DFT results

Within r2SCAN+U, α-nickel diphosphate is found to have a bulk modulus B_0 of 138 GPa.